First-principles data

non-defect O atom near the interface of a-InGaZnO4 with an a-SiO2 overlayer (interface model 2), 0.5 Å into the amorphous SiO2 from interface 2, total charge +1, reaction: O-H → H on another O, sought towards the channel's middle | HISS (remark: one path at one site in one model; the start is hardly a minimum; not checked against measurements) | forward barrier 0.00 eV | reaction energy (final less initial state) -0.12 eV
C on Si's site near the interface of nitrided SiO2 on 4H-SiC(11-20), 6.8 Å into the 4H-SiC from interface 2, at a site bonded to 4 C | HSE06 hybrid DFT (remark: one site in one model) | net spin moment (charge state 0) 0.00 μB | length of the C atom's shortest bond, to C (charge state 0) 1.648 Å | intrinsic atomic orbital (IAO) charge of the C atom (charge state 0) 0.10 e
amorphous WO3 with 4.1 OH/nm² (model of the native oxide on W), reaction HfCp2Me2 → Hf(C5H5)2Me* + Me* (HfCp2Me2 = bis(cyclopentadienyl)dimethylhafnium), A = 1.46 nm², P = 10 Pa | transition-state theory on HSE06-D3(BJ)//r2SCAN+rVV10 (remark: r2SCAN+rVV10 missed its lab check on sticking probabilities; one patch of a glass that a learned potential made; the product can fall back, so it assumes a further step that takes 1 s; with estimated vibrations) | log10 of the net rate per site in s⁻¹, ignoring competing reactions (150 °C) 2.4 | log10 of the net rate per site in s⁻¹, ignoring competing reactions (250 °C) -0.8 | log10 of the net rate per site in s⁻¹, ignoring competing reactions (350 °C) -3.1 | log10 of the net rate per site in s⁻¹, ignoring competing reactions (450 °C) -4.7
dissociation of Al(CH3CH(CH2)CH3)F2* into AlF2* and CH3CH(CH2)CH3* on Al-terminated Al3Ta(110) | harmonic transition-state theory on r2SCAN+rVV10//rev-vdW-DF2 (remark: the same calculation in rev-vdW-DF2 missed its lab check on barriers; an earlier saddle may be higher) | log10 of the forward rate constant in s⁻¹ (200 °C) 1.0 | log10 of the forward rate constant in s⁻¹ (300 °C) 3.0 | log10 of the forward rate constant in s⁻¹ (400 °C) 4.5 | log10 of the backward rate constant in s⁻¹ (300 °C, per site at unit coverages) 10.8 | log10 of the reaction probability per collision from the gas (300 °C) 0.0
vapor-phase SiH4 addition to MoO2F2 producing MoO(SiH3)(OH)F2 | ωB97X-D3(BJ) | Hirshfeld charge on the Mo in the product 0.90 e
substoichiometric polar Pca2_1 Hf0.25Zr0.75O2 with uncompensated oxygen vacancies occupying 1.56% of the O sublattice, unstressed, one Zr24Hf8O63 special quasi-random structure, single-domain, long axis labelled 1, positive 3 along the polarization relative to the fluorite parent phase | HSE06 hybrid DFT (remark: not checked against measurements) | elastic constant C44 92 GPa | elastic constant C55 86 GPa | elastic constant C66 126 GPa
ordered In0.75Al0.25As (P-43m), sulfur atom occupying an arsenic lattice site, ordered alloy, under the most favorable growth conditions for the defect, Δμ_S = -1.77 eV and Δμ_As = -0.72 eV relative to the elemental phases | r2SCAN+rVV10 with HSE06 band edges + a hydrogenic model with r2SCAN's band mass (remark: not checked against measurements) | formation energy with Fermi level at valence band top (charge 0) 0.79 eV
molybdenum disilicide (MoSi2) (I4/mmm), Si lattice sites left vacant at random, concentration 5% on the silicon sublattice, 3.2 per 100 sites overall | r2SCAN on PBEsol geometries | density of states at the Fermi level 0.42 states/(eV atom)
zincblende AlN containing substitutional Mg (2.08 at.%, cation basis) and O (2.08 at.%, anion basis), fully relaxed Al47MgN47O supercell, one special quasi-random structure | r2SCAN+rVV10 (remark: not checked against measurements) | lattice constant a 4.370 Å
polar orthorhombic (Pca21) HfO2 with Ni on 3.12% of the cation sites and compensating vacancies on 1.56% of the O sites, stress-free, one quasi-random Hf31NiO63 cell, uniform polarization reversal through the tetragonal structure | DFT-LDA (remark: not checked against measurements; the tetragonal structure is distorted) | switching barrier 66.9 meV per formula unit | energy of the reversed state relative to the start, with the dopants left in place 20.0 meV per formula unit | spontaneous polarization (half the charge switched along c) 52.8 μC/cm²
beta-Ga2O3 (C2/m), Nb on Ga's site, octahedral Ga site, charge +2, no free-carrier scattering, 1e20 defects/cm³, 300 K, relaxation-time approximation | r2SCAN + T-matrix and Boltzmann transport (remark: this method missed its lab check on dopants that give free carriers; the defect's scattering is probably a little low) | phonon frequency (below which 50% of the heat is carried) 2.0 THz | phonon mean free path (below which 50% of the heat is carried) 86 nm
interstitial O2 in amorphous InGaZnO_x (In:Ga:Zn = 2:1:1), at a site next to a void, relaxing in charge state 0 to triplet O2 with one O not bonded to any metal and the other bonded to Zn at 2.49 Å, Fermi level at the CBM, relative to O2 gas | HSE06 hybrid DFT (remark: a learned potential made the glass; not checked against measurements, and a related check on crystals missed; without dispersion; one site in one model) | formation energy (charge 0) 1.28 eV | formation energy (charge -1) 0.87 eV